First-principles data

La3ZrP5 (space group P63/mcm, #193) | r²SCAN | PDOS(E_F) of lanthanum 5d orbitals per eV per atom of La: 0.069 | PDOS(E_F) of lanthanum 4f orbitals per eV per atom of La: 0.049 | PDOS(E_F) of zirconium 4d orbitals per eV per atom of Zr: 0.17 | PDOS(E_F) of phosphorus 3p orbitals per eV per atom of P: 0.31